Formula	Symmetry	Case	observed	Theory	Remark	Result
LiNbO3-type nickel(II) titanate	-	-	NiTiO3 (R-3): formation enthalpy = -1202.4 kJ/mol, or -2.4924 eV/atom (298 K)	PBEsol	-	formation energy from the elements -2.2 eV/atom
monoclinic TaIrO4	P21/c	at a pressure of 10 GPa	-	MACE-MPA-0 (machine-learned potential)	-	average volume per atom 10 A^3/atom
Ir3Ag3Sb2	P4mm	-	-	MACE-MPA-0 (machine-learned potential)	-	average volume per atom 18 A^3/atom
GeTe (germanium telluride)	-	two-dimensional (2D) nanosheet, ε_biax = -1% in plane	-	SevenNet-0 (machine-learned potential)	without LO-TO splitting	highest-frequency Γ mode without LO–TO splitting 145 cm⁻¹
AgCuN	P63/mmc	started as P63mc	-	PET-OMAD-S (machine-learned potential)	-	average volume per atom 12 A^3/atom
orthorhombic CoPd3Ni2	Amm2	+2% (001) biaxial strain	-	PBEsol	-	average volume per atom 13 A^3/atom
rhombohedral LuFeCrO4	R3m	-	-	PBE	-	magnetization M 1.1 μ_B/atom
InAlAsSb	Pmm2	-3% biaxial strain in the (100) plane	-	PBE	-	average volume per atom 28 A^3/atom
tetragonal Sr2ZrSnO6	I4/m	-0.8% axial strain in the [001] direction	-	LDA	-	strain-induced change in total energy 0.783 meV atom⁻¹; stress along the uniaxial loading direction (positive for tension) -2.435 GPa
orthorhombic Hf3N2O3	Cmcm	-0.75% axial strain in the [100] direction	-	PBEsol	-	largest O–ligand distance in the first coordination shell 2.304 angstrom; strain averaged over the two transverse directions 0.258 %
MoSSe	-	two-dimensional (2D) nanosheet, ε_biax = +2.4% in plane	-	Stillinger-Weber (force field)	-	lowest ω_opt(Γ) (< 0 if imaginary) 123.5 cm⁻¹
trigonal LaYO3 (lanthanum yttrium oxide)	P3m1	+1.2% (0001) biaxial strain	-	PET-OMat-S (machine-learned potential)	-	average volume per atom 15 A^3/atom
trigonal Hf2TiS6	P-3m1	-0.8% (0001) biaxial strain	-	PBE+D3(BJ)	doubtful: the gap is so narrow that the bands may be inverted	harmonic mean of the directional hole effective masses 0.563 m0
monoclinic HfPtS2Se2	P2/m	-	-	r2SCAN+D3(BJ)-ATM	-	electron effective mass m* 0.42 m0
tetragonal LiScFe2O4	P4/mmm	-	-	PBE	-	unit-cell edge length a 3.759 angstrom; c 5.793 angstrom; density ρ 4.616 g/cm3; mean nearest-neighbor separation 2.004 angstrom
trigonal ordered In0.5Al0.5N	P3m1	+2% (0001) biaxial strain	-	PBE	-	strain-induced change in total energy 9.483 meV atom⁻¹; average in-plane stress (tensile positive) 5.611 GPa
ScAlNb2O8	C222	-	-	LDA	-	computed VBM–CBM gap 1.9 eV
tetragonal GdMn2AlAs	I4mm	-	-	SevenNet-0 (machine-learned potential)	-	formation energy from the elements -0.5 eV/atom
orthorhombic ordered Hf0.5Zr0.5MoN2	Pmm2	Pmm2-ordered, unlike-pair fraction 46%	-	revPBE	-	electronic density of states near the Fermi level (within about 0.4 eV) 0.529 states/eV per atom
orthorhombic FeCoNi	Imm2	+2% (001) biaxial strain	-	PBE	-	unit-cell edge length a 2.523 angstrom; cell length b 3.648 angstrom; c 7.478 angstrom; density ρ 8.369 g/cm3; mean nearest-neighbor separation 2.483 angstrom; distance from iron to the closest atom in its first coordination shell 2.481 angstrom
monoclinic OsFeNi6	C2/m	-1.5% (001) biaxial strain	-	MACE-MPA-0 (machine-learned potential)	-	strain-induced change in total energy 6.594 meV atom⁻¹; average in-plane stress (tensile positive) -6.216 GPa
orthorhombic Ca2RuO4 (dicalcium ruthenate)	Cmce	-1% (001) biaxial strain	-	PET-OMat-S (machine-learned potential)	-	strain-induced change in total energy 1.589 meV atom⁻¹; average in-plane stress (tensile positive) -2.022 GPa
IrRhCo2	Cm	-1% uniaxial strain along [010]	-	PBEsol	-	magnetization M 0.6 μ_B/atom
monoclinic ordered Si0.5Ge0.5	P21/m	(001) biaxial strain, ε_∥ = +2.4%, ε_⊥ = 0	-	PBEsol	doubtful: the gap is so narrow that the bands may be inverted	harmonic mean of the directional hole effective masses 0.118 m0
rhombohedral Pb2Si3C3Sn2	R3m	-	-	LDA	-	density ρ 7.244 g/cm3; mean nearest-neighbor separation 2.251 angstrom; unit-cell edge length a 3.205 angstrom; c 59.70 angstrom; d_avg (Pb site to first-shell neighbours) 3.093 angstrom
Pb5S2Se3	R-3m	-	-	PET-OMat-S (machine-learned potential)	-	modulus of rigidity (Hill average) 24.11 GPa; E_Hill 61.75 GPa; elastic constant C11 77.80 GPa; elastic constant C12 26.24 GPa; elastic constant C13 37.20 GPa; elastic constant C33 65.68 GPa
tetragonal ordered Ga0.5Al0.5Sb	P-4m2	-	-	PBEsol	-	B_0 53 GPa
LiCr2O4	Fd-3m	-	-	LDA	doubtful: the average over energy may be far from the value at the Fermi level itself, and can even change the other way	electronic density of states near the Fermi level (within about 0.4 eV) 0.527 states/eV per atom
In4TeS3	-	sheet	-	PW91	doubtful	E_vac − E_VBM 5.7 eV
WTeSe	-	two-dimensional (2D) nanosheet, ε_biax = +0.75% in plane	-	PBE	-	strain-induced change in total energy 1.419 meV atom⁻¹; average in-plane stress (tensile positive) 0.896 N/m
orthorhombic MgCoO2	Pmn21	-	-	PBEsol	-	density ρ 4.136 g/cm3; mean nearest-neighbor separation 1.953 angstrom; unit-cell edge length a 3.242 angstrom; cell length b 5.587 angstrom; c 5.110 angstrom; avg. NN distance at the Co site (4 neighbors) 1.955 angstrom
nitratine (sodium nitrate)	R-3c	-1% axial strain in the [11-20] direction	-	r2SCAN	-	electron effective mass m* 2.57 m0